Calculated properties

PBEsol+D3(BJ)+SOC gives orthorhombic Cs2 Li4 P1 Sb1 (space group Pmm2) a Debye temperature from elastic wave velocities of 211.3 K.

PBEsol gives monoclinic Al7 Ti1 (space group P2/m) a frequency of the lowest Γ-point optical mode (negative values denote imaginary frequencies) of 100.5 cm-1, a λ of 0.414 and an electronic mean free path at room temperature of 9.216 nm.

MACE-MPA-0 (machine-learned potential) gives cubic Co1 Cu1 Mo6 (space group Pm-3) a frequency of the lowest Γ-point optical mode (negative values denote imaginary frequencies) of 101.2 cm-1.

rVV10 gives Ta3Se2 (space group I4/mmm) a frequency of the lowest Γ-point optical mode (negative values denote imaginary frequencies) of 53.79 cm-1.

PBEsol predicts that monoclinic Cd1 Ir1 Sr2 (space group Cm) (+0.75% biaxial strain parallel to (001)) has a lattice constant a of 8.007 Å, a unit-cell parameter b of 4.615 Å, a cell length c of 7.911 Å, a ρ of 5.793 g cm⁻³, a mean distance to the closest neighbouring atom of 2.960 Å and a shortest center-to-vertex distance in the Ir coordination polyhedron of 2.667 Å.

HSE06 predicts that orthorhombic Mg2 O4 Sn1 Zn1 (space group Pmm2) has a computed smallest valence-to-conduction band gap at the same k-point of 2.338 eV.

r2SCAN gives rhombohedral Fe1 Mn3 Sc2 (space group R-3m) (remark: doubtful) a formation energy from the elements of 0.1 eV atom⁻¹.

HSE03 gives hexagonal Ag3 Cu1 Ti2 (space group P-6m2) (biaxially strained by +1.5% in the (11-20) plane, cell otherwise fixed) a computed bandgap of 0.0 eV.

LDA predicts that AlSnTe3 (space group P-31m) has a volume of 31 A^3/atom.

r²SCAN+D3(BJ) gives tetragonal Ag1 As1 Cu1 O4 (space group I-4) a computed bandgap of 0.5 eV.

LDA predicts that tetradymite-type Bi₂Te₂Se (uniaxially strained by -3% along [1-100]) has a frequency of the lowest Γ-point optical mode (negative values denote imaginary frequencies) of 42.20 cm-1.

revTPSS predicts that hexagonal Ge1 Si1 (space group P6₃mc) (+0.5% biaxial strain parallel to (10-10)) has a total energy per atom referenced to zero strain of 0.600 meV per atom and an average in-plane stress (σ_xx + σ_yy)/2 (tensile > 0) of 0.908 GPa.